When Pt4Rh3Ni [I4/mmm, #139] is calculated with r2SCAN meta-GGA, the Vzz(Pt) is -1.60 ×10²¹ V/m² and the EFG asymmetry (Pt) is 0.97. We ran r²SCAN+rVV10 on Cs2SbCl6 [I41/amd, #141] and found that its elastic stiffness C33 is 22.3 GPa. When the neutral tin vacancy in Sn3GaZr5 [P63/mcm, #193] (Sn-rich regime) is calculated with r2SCAN meta-GGA, the defect formation energy without geometry optimisation is 4.07 eV. We ran r²SCAN with HSE06 band edges on manganese on the zinc site in BaZn3V2O10H2 [R-3m, #166] (in the growth environment that most promotes this defect) (remark: further charges may be stable; By its imaginary polar vibration the perfect crystal would distort at 0 K, and these numbers are for the undistorted form) and found that its defect formation energy at the valence band maximum (q = 0) is 0.28 eV. When the 197Au Mössbauer spectrum of AuAgCu2 [P4/mmm, #123] is calculated with r2SCAN meta-GGA, the quadrupolar splitting for Au is 0.16 mm/s, the Vzz(Au) is 1.54 ×10²¹ V/m² and the EFG asymmetry (Au) is 0.00. When LiI (lithium iodide) [Fm-3m, #225] is calculated with HSEsol, the highest vibrational frequency at Γ including longitudinal-transverse optical splitting is 286 cm-1 and the LO phonon frequency at Γ is 286 cm-1. We ran r²SCAN+rVV10 on Ba2Sn2S5 [C2/m] and found that its visible light transmission (VLT) through a 10 nm film is 55 %. When Au2Pd3Cr [Cmmm, #65] is calculated with r2SCAN meta-GGA, the Vzz(Au) is -6.70 ×10²¹ V/m², the EFG asymmetry (Au) is 0.22, the magnitude of the Au quadrupole coupling constant is 88.7 MHz and the highest ν_NQR(Au) is 44.7 MHz. When RuLa2Ba [R3m, #160] is calculated with r2SCAN meta-GGA, the average volume of barium atoms by Bader partitioning is 52.9 Å3, the average volume of lanthanum atoms by Bader partitioning is 34.4 Å3 and the average volume of ruthenium atoms by Bader partitioning is 34.9 Å3. When the neutral magnesium vacancy in schafarzikite-type MgSb2O4 (Mg-rich regime) is calculated with r2SCAN meta-GGA (remark: ends as Sb on Mg's site beside a vacancy of Sb), the total magnetic moment change ΔM is 0.0 μB. We ran r2SCAN meta-GGA on Au2PdTi2 [Cmcm, #63] and found that its Vzz(Au) is -12.8 ×10²¹ V/m², its EFG asymmetry (Au) is 0.07, its magnitude of the Au quadrupole coupling constant is 170 MHz and its highest ν_NQR(Au) is 84.9 MHz. When a lanthanum-on-indium antisite in InLa3O6 [Cmc21, #36] (in the growth environment that most promotes this defect) is calculated with r²SCAN with HSE06 band edges (remark: further charges may be stable), the defect formation energy at the valence band maximum (q = +1) is -0.19 eV and the defect formation energy at the valence band maximum (q = 0) is 0.70 eV.